DFT results

Q: What does the study of adsorption in HSE06+D4 (starting from r2SCAN+rVV10's structures) give for a (101̄0) slab of NiK₂C₂ (P3̄m1)?
A: The energy of adsorption of hydrogen from D4-corrected HSE06 is -0.17 eV.

Task: estimate the r2SCAN+rVV10 result for PdMo13S26 (R3).
Answer: magnetic moment 0.00 μ_B/atom

Task: estimate the r2SCAN meta-GGA result for the (0001) surface of La3ThNi4 (P3m1).
Answer: γ_surf 0.44 J/m2

Task: estimate the HSE06, as a correction to r2SCAN+rVV10 result for a (0001) slab of Dy₃CdO₂B₂H₈Br₄F (P3) (against: GaAs) (remark: about 0.3 eV less on a face of like energy; 4f levels left out).
Answer: ionisation potential at the HSE06 level 8.25 eV and electron affinity χ calculated with HSE06 3.64 eV

Q: What does a search for surface states (r2SCAN) give for Sn₃Dy₄O₁₂ (P1̄) (remark: 4f levels left out)?
A: The calculated total in-gap energy width of surface states is 0.46 eV, the calculated band gap narrowing due to occupied surface states is 0.46 eV and the calculated extension of empty surface states into the gap from the conduction band edge is 0.00 eV.

Task: estimate the r2SCAN meta-GGA result for LiAl2VN4 (I-42m).
Answer: modulus of elasticity in shear 90 GPa and Young modulus 228 GPa

Q: What does HSE06 hybrid DFT give for Hg₈Mg₉Br₁₈ (P3̄1m)?
A: The calculated bandgap is 1.05 eV.

Q: What does r2SCAN meta-GGA give for Ni₄ScThLa₂ (Pm)?
A: The cell volume per atom is 20.4 Å3/atom.